Calculations on C(ads) on Rh(111) with an existing CO coverage of 9.9 nm⁻² (1.01 nm² cell) with rev-vdW-DF2 yield a minimum adsorbate–surface C–Rh distance of 1.89 Å.